First-principles data

At the MACE-MPA-0 (machine-learned potential) level, tantalum at the tungsten position (Ta_W) in WThB4 (Cmmm) (1/4 substitution) shows a substitution energy of -0.5 eV.
At the SevenNet-l3i5+D3(BJ) (machine-learned potential) level, a free-standing 2D crystal of MoTe4Br (P-1) (1-layer-thick film) shows a cleavage energy of 0.4 J/m2.
According to r2SCAN+rVV10, Pb3SnTe4 (Pm-3m) has an elastic Debye temperature of 195.2 K.
At the LDA level, a (10-10)-oriented surface of Cu5Pt (P-3m1) (film 9.0 angstroms in thickness) (remark: doubtful: it includes the strain energy of another functional's geometry) shows a surface energy of 2.0 J/m2.
According to PBEsol, NbTaZr2N4 (Pmm2) has a formation energy of -1.6 eV/atom.
At the PET-OMAD-S+D3(BJ) (machine-learned potential) level, Y2Al5InN8 (R-3m) shows a bulk modulus of 213 GPa.
According to LDA, a free-standing 2D crystal of Al2InP3 (P3m1) (1-layer-thick film) (remark: doubtful) has a work function of 5.5 eV.
According to rev-vdW-DF2, gallium at the tin position (Ga_Sn) (next to 3 Ge and 1 Si) in Sn2SiGe3 (P3m1) (1/8 substitution) (remark: doubtful: it includes the strain energy of another functional's geometry) has a substitution energy of -0.2 eV.
According to PBE+D3(BJ), alpha-caesium lead bromide has an electron effective mass of 0.21 m_e.
According to LDA, neutral antisite tungsten on the tantalum sublattice (W_Ta) in a sheet of WTaS4 (36-atom host supercell) has a density of states within about 0.4 eV of the Fermi level of 0.363 states/eV per atom.
According to r2SCAN+D3(BJ)+SOC, arsenic at the selenium position (As_Se) (next to 3 W) in WTaS2Se2 (P3m1) (1/8 substitution) (remark: doubtful) has a density of states within about 0.4 eV of the Fermi level of 0.447 states/eV per atom.
At the HSEsol level, SrBaPI (R3m) shows a calculated widest gap near the Fermi level of 2.064 eV and a calculated gap between filled and empty levels of 2.064 eV.
At the HSE06 level, a (0001)-oriented surface of trilithium bismuthide (Li3Bi) (P6_3/mmc) (film 8.5 angstroms in thickness) shows a calculated smallest direct gap of 1.432 eV.
According to revPBE, a (100)-oriented surface of BiCdS2Br (C2/m) (film 13.2 angstroms in thickness) has an ionization potential of 4.9 eV.
At the revPBE level, a (100)-oriented surface of TiSrBaO4 (I4mm) (film 9.8 angstroms in thickness) shows an ionization potential of 3.6 eV.
At the MACE-MPA-0 (machine-learned potential) level, a (100)-oriented surface of Zn3S2Se (Imm2) (film 3.9 angstroms in thickness) shows a surface energy of 0.3 J/m2.